Simulation summary

Task: estimate the optB86b-vdW result for a sheet of SSe3Sn3 in P2_1/m (1L).
Answer: electron affinity 4.71 eV

Task: estimate the N12-SX result for a (100) slab of GeHgRb2Se4 in I-4 (11.6 Å thick film).
Answer: electron affinity 3.42 eV

Q: What does PBEsol give for a (100) slab of CaMnOS in Cmc2_1 (7.5 Å thick film) (remark: not the ground state; doubtful: the cells may differ in a second way, such as a distortion that only some of them made, so their differences needn't come from the stated change)?
A: The electron affinity is 3.03 eV.

Q: What does HSE06@PBE give for a sheet of SnGeSeTe in Pm (1 layer) (remark: doubtful)?
A: The electron affinity is 3.23 eV.

Task: estimate the optB88-vdW result for a sheet of MoSSe3W in P2/m (1L) (remark: doubtful).
Answer: electron affinity 3.68 eV

Q: What does PBEsol give for a (110) slab of Cu2O3Si in Cmc2_1 (4.7 Å thick film)?
A: The electron affinity is 4.85 eV.

Task: estimate the r²SCAN+D4 result for the (11-20) surface of NaO in P63/mmc (3.7 Å film).
Answer: electron affinity 0.79 eV

Task: estimate the HSE06 result for a (100) slab of AlCsTe2 in I4/mcm (13.4 Å thick film).
Answer: electron affinity 2.74 eV

Task: estimate the HSEsol+SOC result for a (001) slab of Al2O6PbTi in C2/c (11.1 Å thick film).
Answer: electron affinity 3.09 eV

Q: What does HISS give for a (100) slab of F4Pd in Fdd2 (6.9 Å thick film)?
A: The electron affinity is 8.80 eV.

Task: estimate the HSEsol result for a (100) slab of CaCr2O8Sr in I-4m2 (11.1 Å thick film).
Answer: electron affinity 4.46 eV

Task: estimate the HSE06 result for the (010) surface of Cd2P3I in C2/c (13.9 Å film).
Answer: electron affinity 3.98 eV

Q: What does LDA+U give for a (110) slab of chalcopyrite CuGaSe2 in I-42d (4.0 Å thick film)?
A: The electron affinity is 4.06 eV.
When CuGaSe2 (I-42d) is measured, the electron affinity is 4 eV.

Task: estimate the LDA result for a sheet of AlSe in P6_3mc (number of layers: 4).
Answer: electron affinity 4.33 eV

Task: estimate the HISS result for the (001) surface of low-temperature orthorhombic NaCN in Pmmn (19.4 Å film).
Answer: electron affinity 1.86 eV

Task: estimate the PBEsol result for a (010) slab of lapieite (CuNiS3Sb) (3.7 Å thick film).
Answer: electron affinity 5.08 eV

Q: What does LDA give for a (010) film of AsMgPSi (t_film ≈ 8 Å, surface ∥ parent {110}_tet, Bi replacing the outermost As)?
A: The electron affinity is 4.27 eV.

Task: estimate the HSE06 result for a (001) slab of F6NaRe in Fm-3m (12.6 Å thick film) (remark: doubtful).
Answer: electron affinity 6.35 eV

Task: estimate the HSE06 result for a substitutional S impurity at the Se site (site 2 of 3) in a sheet of Mo2Se3Te (1 out of 18) (remark: doubtful).
Answer: electron affinity 4.06 eV

Q: What does HSE06 give for a (100) slab of AcHO2 in P2_1 (8.5 Å thick film)?
A: The electron affinity is 1.06 eV.

Task: estimate the PBEsol result for a (11-20) slab of In2O6SnSr in R-3 (11.1 Å thick film).
Answer: electron affinity 4.67 eV

Task: estimate the r2SCAN result for the (311) surface of Ag3Te in Pm-3m (7.7 Å film).
Answer: electron affinity 4.90 eV

Q: What does HSE06 give for the (010) surface of Rb2ZrCl4Br2 in C2/m (3.6 Å film)?
A: The electron affinity is 3.02 eV.

Q: What does HSE06+D3 give for a sheet of HfSn4SSe9 in Cm (1 layer) (remark: doubtful)?
A: The electron affinity is 5.35 eV.